We ran HSE06 on Lu2ZrRh in P4/mmm (on the lattice of Hf2ZrRh) and found that its computed E<sub>g</sub> is 0.0 eV.
We ran AM05 on CdHgSTe in Pmm2 (+1.6% equibiaxial strain in (001)) and found that its computed E<sub>g</sub> is 0.0 eV.
When Rb<sub>2</sub>PdO<sub>2</sub> in Cmc2<sub>1</sub> is calculated with HLE17, the electron band mass is 4.23 mₑ.
We ran r2SCAN on ZnAl<sub>3</sub> in I4/mmm and found that its frequency of the lowest Γ-point optical mode (negative values denote imaginary frequencies) is 145.7 cm⁻¹.
When Na<sub>2</sub>SrO<sub>2</sub> in P-3m1 is calculated with mBEEF, the cell volume per atom is 15 Å³ per atom.
We ran r2SCAN on Au<sub>2</sub>SnBi<sub>2</sub> in P2<sub>1</sub>/m and found that its enthalpy of formation is 0.0 eV per atom.
We ran HSE06+BSE on AlN in P4<sub>2</sub>/mnm (+1% equibiaxial strain in (110)) and found that its refractive index at λ = 589 nm from the Bethe–Salpeter equation is 2.173. As measured, unstrained AlN (P63mc) has a refractive index of 2.15 (infrared).
When Ag2CdO4 in I41/a is calculated with HISS, the computed E<sub>g</sub> is 2.8 eV.
When Cs2LiTlCl6 in Fm-3m (+1.5% biaxial strain in the (001) plane) is calculated with HISS, the computed lowest direct band-gap energy E<sub>dir</sub> is 3.405 eV.
When NiMoF6 in R-3 is calculated with MGGAC (remark: doubtful), the orientationally averaged effective hole mass (harmonic average) is 7.984 mₑ.
We ran HSE06 on Sn<sub>3</sub>CSi in R3m and found that its cell volume per atom is 23 Å³ per atom.
When ScN in P-6m2 is calculated with vdW-DF2, the frequency of the lowest Γ-point optical mode (negative values denote imaginary frequencies) is -196.4 cm⁻¹.
When K<sub>2</sub>MgZnSTe<sub>2</sub> in Cm is calculated with LDA, the cell volume per atom is 29 Å³ per atom.
We ran SevenNet-l3i5 (machine-learned potential) on Ni<sub>2</sub>CuIn<sub>4</sub> in I4/mmm and found that its incompressibility is 88 GPa.
We ran HSE06 on AuSn<sub>2</sub> in R-3m (+0.75% shear deformation between [11-20] and [0001]) and found that its frequency of the lowest Γ-point optical mode (negative values denote imaginary frequencies) is 101.5 cm⁻¹.
When TaCo<sub>2</sub>P<sub>2</sub> in P-3m1 is calculated with HSE06, the enthalpy of formation is -0.5 eV per atom.